{"formula": "SiMe3(NMe2) adsorbed on bare amorphous InGaZnO4", "case": "coverage 0.86 per nm², intact", "xc": "r2SCAN+rVV10", "remark": "one small patch, and a learned potential made the glass", "shortest N-Zn bond length between adsorbate and surface [Å]": 2.07, "largest-magnitude change in Si-N bond length on adsorption (signed) [Å]": 0.094, "largest-magnitude change in C-N bond length on adsorption (signed) [Å]": 0.037, "largest-magnitude change in Si-C bond length on adsorption (signed) [Å]": -0.012}
{"formula": "SiH(NMe2)3 adsorbed on fluorinated wurtzite ZnO(10-10), with 11.9 F per nm²", "case": "coverage 0.75 per nm², intact", "xc": "r2SCAN+rVV10", "remark": "the surface is metastable, as it has a lower form; a bond of the surface opens", "shortest N-Zn bond length between adsorbate and surface [Å]": 2.01, "largest-magnitude change in Si-N bond length on adsorption (signed) [Å]": 0.114, "largest-magnitude change in C-N bond length on adsorption (signed) [Å]": 0.039}